Within r2SCAN with half a core hole, an O atom (neighbours Ga at 1.89 Å (which has 4 O), In at 2.12 Å (6 O), Zn at 2.17 Å (4 O), In at 2.19 Å (5 O); 2.78 Å from the defect) at an O vacancy (charge 0; the missing O was bonded to 1 In, 1 Ga and 2 Zn; nearest metals In at 1.7 Å, Zn at 1.9 Å, Zn at 2.1 Å, Ga at 2.6 Å and In at 3.3 Å) in amorphous InGaZnO4 (1 eV broadening, energy scale calibrated to ZnO's measured peak) (remark: not checked against measurements; a learned potential made the glass) is found to have a maximum cross-section σ_max of the 1st of 2 O K-edge absorption peaks of 1.36 Mb and an O K-edge XAS intensity at the top of peak 2 of 2 (as a cross section) of 0.82 Mb.
Within LAK with a full core hole on r2SCAN geometries, an O atom (of a hydroxyl; neighbours Zn at 2.04 Å (which has 4 O), In at 2.14 Å (6 O), Ga at 2.18 Å (5 O); H at 1.022 Å; 1.02 Å from the defect) at interstitial H (charge +1; as a hydroxyl; nearest metals Zn at 2.4 Å, Ga at 2.5 Å, In at 2.6 Å, In at 2.7 Å and In at 2.7 Å) in amorphous In-Ga-Zn oxide (In:Ga:Zn = 2:1:1) (1 eV broadening, energy scale calibrated to ZnO's measured peak) (remark: not checked against measurements; a learned potential made the glass) is found to have a maximum cross-section σ_max of the 1st of 2 O K-edge absorption peaks of 0.83 Mb and an O K-edge XAS intensity at the top of peak 2 of 2 (as a cross section) of 1.44 Mb.
Within LAK with a full core hole on r2SCAN geometries, an O atom (neighbours In at 2.13 Å (which has 6 O), In at 2.20 Å (6 O), In at 2.25 Å (6 O), In at 2.30 Å (6 O)) in amorphous InGaZnO_x (In/Ga/Zn molar ratio 5/1/6) (defect-free cell from quench 3, reconstructed into a lower-energy geometry, 1 eV spectral smearing, energy scale anchored to the experimental peak of ZnO) (remark: not checked against measurements; a learned potential made the glass) is found to have a maximum cross-section σ_max of the 1st of 3 O K-edge absorption peaks of 1.12 Mb, an O K-edge XAS intensity at the top of peak 2 of 3 (as a cross section) of 0.69 Mb and an oxygen K-edge X-ray absorption cross section at peak 3 of 3 of 0.79 Mb.
Within LAK with a full core hole on r2SCAN geometries, an O atom (neighbours In at 2.07 Å (which has 5 O), In at 2.11 Å (5 O), In at 2.14 Å (6 O)) in amorphous In2O3 (defect-free, quenched sample 3, 1 eV broadening, energy scale calibrated to ZnO's measured peak) (remark: not checked against measurements; a learned potential made the glass) is found to have a maximum cross-section σ_max of the 1st of 3 O K-edge absorption peaks of 0.82 Mb, an O K-edge XAS intensity at the top of peak 2 of 3 (as a cross section) of 0.67 Mb and an oxygen K-edge X-ray absorption cross section at peak 3 of 3 of 0.70 Mb.